First-principles data

Task: estimate the DFT-r2SCAN result for Zr4N5 (C2/m).
Answer: resistivity at 300 K of a square wire 8 nm wide in r2SCAN, with any correction for spin-orbit coupling 69.5 μΩ cm, Drude lifetime of the electrons at 300 K in r2SCAN, with any correction for spin-orbit coupling 7.3 fs, phonon-limited resistivity at 77 K by Ziman's formula in r2SCAN, with any correction for spin-orbit coupling 6.90 μΩ cm, plasma energy in r2SCAN, with any correction for spin-orbit coupling 2.76 eV, rise of the phonon-limited resistivity with temperature at 300 K in r2SCAN, with any correction for spin-orbit coupling 0.457 % per K and ratio of the highest to the lowest resistivity by direction in r2SCAN, with any correction for spin-orbit coupling 4.78

Q: What does r2SCAN+rVV10 give for hexagonal RbY₃Te₄ (No. 194)?
A: The net magnetic moment is 0.00 μB per atom.

Q: What does r2SCANh give for orthorhombic TlTbZnTe₃ (No. 63)?
A: The formation energy is -1.05 eV per atom.

Q: What does the RPA on the rivals' mixture (on r2SCAN's orbitals) give for trigonal Mg₅CdS₆ (No. 157)?
A: The energy above the rivals' mixture by the RPA is 31 meV per atom.

Q: What does DFT-r2SCAN give for a trigonal Zr₆Tc₅Au(0001) slab (No. 164)?
A: The surface energy is 1.85 J/m².

Task: estimate the DFT-r2SCAN result for a famatinite-type InGa₃P₄(103) slab (No. 121).
Answer: surface energy 0.99 J/m²

Q: What does phonons at Γ and the response to a field (r2SCAN) give for orthorhombic Rb₂Te₃ (No. 62)?
A: The static permittivity, as AMSET was given it is 11.1 and the polar phonon's effective energy is 11 meV.

Q: What does an independent-particle absorption spectrum (r2SCAN+U, shifted to HSE06's gap) give for cubic TiV₂O₄ (No. 227) (gap: HSE06, wavelength: 589, thickness: 30)?
A: The calculated height of the onset of absorption above the band gap is 0.11 eV, the refractive index at 589 nm is 2.99 and the birefringence at 589 nm is 0.122.